Q: What does HSE give for Fe2PbCl6 (P-31m, trigonal)?
A: The total magnetic moment per atom is 0.9 μB per atom.